Simulation summary

When Cd2Zn2SSe2Te (Amm2, No. 38) is calculated with HSE12s, the calculated lowest direct bandgap is 1.494 eV. When Sn2Pb2SSe3 (Pmm2, No. 25) (+0.75% uniaxial strain along [010]) is calculated with BEEF-vdW, the calculated lowest direct bandgap is 0.270 eV.